Q: What does r2SCAN give for hexagonal lanthanum sesquioxide (space group P3̄m1) (+1.2% shear, axes [0001] and [11̄00])?
A: The conduction-band effective mass is 1.31 m_0.

Task: estimate the vdW-DF-cx result for Sb2Ga2S5Se (space group C2).
Answer: conduction-band effective mass 0.48 m_0

Task: estimate the TASK result for HfZr2SiC4 (space group P3m1) (at 10 GPa).
Answer: conduction-band effective mass 0.51 m_0

Task: estimate the TASK result for Rb2TaNbO6 (space group Imm2) (+1.12% shear strain between [010] and [100]).
Answer: conduction-band effective mass 0.61 m_0

Q: What does r2SCAN give for rhombohedral Ag₃AsSe₃ (space group R3c) (-0.75% isotropic strain within the (0001) plane)?
A: The conduction-band effective mass is 0.37 m_0.

Task: estimate the PBEsol result for tetragonal BaAgPO₄ (space group P4̄2c).
Answer: conduction-band effective mass 0.51 m_0

Task: estimate the r2SCAN+D3(BJ) result for monoclinic Sn₃SiS₄Se₄ (space group P2/m) (at the lattice parameters of Sn₃GeS₄Se₄).
Answer: conduction-band effective mass 0.38 m_0

Task: estimate the HSE06 result for tetragonal NaAgTlPO₄ (space group I4̄) (at the lattice parameters of KNaTlPO₄).
Answer: conduction-band effective mass 0.64 m_0

Q: What does r2SCAN give for K2Sb2SSe3 (space group P1) (at 6 GPa)?
A: The conduction-band effective mass is 0.31 m_0.

Q: What does LDA (VWN) give for Li2SrSe2 (space group P-3m1)?
A: The conduction-band effective mass is 0.62 m_0.

Task: estimate the optB88-vdW+U result for tetragonal Na₂ZnSiTe₄ (space group I4̄).
Answer: conduction-band effective mass 1.15 m_0

Task: estimate the r2SCAN+rVV10 result for LiNbO3-type magnesium titanium trioxide (space group R3c) (remark: doubtful).
Answer: conduction-band effective mass 1.85 m_0